Simulation summary

zirconium tungstate [P213]
functional: r2SCAN+rVV10, averaged at 300 K
average hole effective mass: 7.14 mₑ

spinel magnesium orthogermanate
functional: r2SCAN, averaged at 300 K, over all directions
average hole effective mass: 2.53 mₑ

AgCuAl2Te4 [I-4]
functional: r2SCAN, without spin-orbit coupling, averaged at 300 K, over all directions
average hole effective mass: 0.66 mₑ

AgZnGaTe3 [C2221]
functional: a calculation of effective masses (r2SCAN on HSE06's structure, without spin-orbit coupling)
average hole effective mass: 0.54 mₑ
m_h* along the lightest direction: 0.50 mₑ
m_h* along the heaviest direction: 0.61 mₑ
m*_DOS,h: 0.80 mₑ
vertical energy spacing from the valence band edge to the next band below: 0.04 eV
closest approach in energy of the top valence band to the next lower band around the VBM: 0.02 eV

Ba2CdS3 [Pnma]
functional: r2SCAN+rVV10, averaged at 300 K
average hole effective mass: 1.43 mₑ

CdZn2Te2S [Cmc21]
functional: r2SCAN+rVV10, without spin-orbit coupling, averaged at 300 K, over all directions
average hole effective mass: 0.73 mₑ

LiAgSiF6 [P-31c]
functional: r2SCAN+rVV10, averaged at 300 K
average hole effective mass: 5.44 mₑ

ZnIn2SnO6 [R3]
functional: r2SCAN, averaged at 300 K, over all directions
average hole effective mass: 4.05 mₑ

spinel ZnGa2O4 [Fd-3m]
functional: r2SCAN+rVV10, averaged at 300 K
average hole effective mass: 2.05 mₑ

wurtz-stannite CZSiS
functional: r2SCAN, averaged at 300 K, over all directions
average hole effective mass: 1.14 mₑ

tetragonal perovskite barium metatitanate
functional: r2SCAN+rVV10, averaged at 300 K
average hole effective mass: 1.58 mₑ

Ba2CaTi3O9 [P4/mmm]
functional: r2SCAN+rVV10, averaged at 300 K
average hole effective mass: 2.01 mₑ

ordered Cd0.75Zn0.25Se [I-42m]
functional: r2SCAN+rVV10, without spin-orbit coupling, averaged at 300 K, over all directions
average hole effective mass: 0.74 mₑ

hexagonal ErInO3
functional: r2SCAN+rVV10, averaged at 300 K
average hole effective mass: 2.41 mₑ

C3A [I4/mmm]
functional: r2SCAN, averaged at 300 K, over all directions
average hole effective mass: 1.07 mₑ

hexagonal yttrium indate [P63cm]
functional: r2SCAN+rVV10, averaged at 300 K
average hole effective mass: 2.48 mₑ

zinc-blende magnesium selenide
functional: r2SCAN+rVV10, averaged at 300 K
average hole effective mass: 1.29 mₑ

SrCaTbBiO6 [P21]
functional: r2SCAN+rVV10, without spin-orbit coupling, averaged at 300 K, over all directions
average hole effective mass: 4.97 mₑ

In2TeS2 [Cmc21]
functional: r2SCAN+rVV10, without spin-orbit coupling, averaged at 300 K, over all directions
average hole effective mass: 2.94 mₑ

wolframite InTaO4 [P2/c]
functional: r2SCAN+rVV10, averaged at 300 K
average hole effective mass: 2.85 mₑ

YMoO3 [Pnma]
functional: r2SCAN+U+rVV10, without spin-orbit coupling, averaged at 300 K, over all directions
average hole effective mass: 3.87 mₑ

ordered Mg0.25Cd0.25Zn0.5Se [I-42m]
functional: r2SCAN+rVV10, without spin-orbit coupling, averaged at 300 K, over all directions
average hole effective mass: 0.81 mₑ

strontium tellurate [Pbcn]
functional: r2SCAN+rVV10, averaged at 300 K
average hole effective mass: 3.45 mₑ

potassium tetraselenoantimonate [R3c]
functional: r2SCAN, averaged at 300 K, over all directions
average hole effective mass: 1.75 mₑ

ilmenite-type magnesium metagermanate [R-3]
functional: r2SCAN, averaged at 300 K, over all directions
average hole effective mass: 3.52 mₑ

Mg5CdS6 [P31m]
functional: r2SCAN, averaged at 300 K, over all directions
average hole effective mass: 2.04 mₑ

boron nitride [P63/mmc]
functional: r2SCAN+rVV10, without spin-orbit coupling, averaged at 300 K, over all directions
average hole effective mass: 0.89 mₑ

Ti3GeO8 [C222]
functional: a calculation of effective masses (r2SCAN on HSE06's structure, without spin-orbit coupling)
average hole effective mass: 3.27 mₑ
m_h* along the lightest direction: 2.94 mₑ
m_h* along the heaviest direction: 3.49 mₑ
m*_DOS,h: 5.75 mₑ
vertical energy spacing from the valence band edge to the next band below: 0.21 eV
closest approach in energy of the top valence band to the next lower band around the VBM: 0.08 eV

monoclinic strontium monoaluminate
functional: r2SCAN, averaged at 300 K, over all directions
average hole effective mass: 6.99 mₑ

orthorhombic dicadmium stannate
functional: r2SCAN+rVV10, averaged at 300 K
average hole effective mass: 2.79 mₑ

Co7SnB16O32 [C2]
functional: r2SCAN+U, without spin-orbit coupling, averaged at 300 K, over all directions
average hole effective mass: 8.69 mₑ

quadruple perovskite YCu3Cr4O12
functional: r2SCAN+rVV10, without spin-orbit coupling, averaged at 300 K, over all directions
average hole effective mass: 2.52 mₑ